DFT results

With PBE0-D3(BJ) on r²SCAN+rVV10 geometries, we obtain for the reaction Si-O + H2O → Si-OH + H-O of one molecule with one Si-O bond in normal-density amorphous SiO2 generated by bond switching (one bond chosen for product stability, 1.64 Å long, coordination 4 O at the attacked Si and 2 Si at the leaving O, angle at that O 143°) (remark: barely checked against measurements; the glass is a bond-switching model; probably about 0.2 eV too low, to judge by coupled cluster on molecules) a transition-state energy (relative to the free gas and the empty glass) of 0.78 eV and an activation barrier (from the molecule's lowest state beside the bond) of 1.03 eV.
Calculations on the reaction [C6H4N3]* + Ru(EtCp)2 → EtCp* + [C6H4N3]Ru(EtCp) (Ru(EtCp)2 = bis(ethylcyclopentadienyl)ruthenium) at a full inhibitor layer of benzotriazole (bound by benzotriazole + NH2* → C6H4N3* + NH3; 3.4 per nm²) on amorphous Si3N4, surface groups: 4.3 NH2/nm² + 4.3 NH/nm² (surface cell area 1.16 nm²) with rev-vdW-DF2//r²SCAN+rVV10 (remark: not checked against measurements; from a constrained structure, not a true saddle; its edge-sharing tetrahedra may be unusually reactive; one patch of a glass that a learned potential made; the slab has a lower form) yield a transition-state energy (relative to the separated reactants) of 7.91 eV and an activation barrier (from the adsorbed state) of 8.54 eV.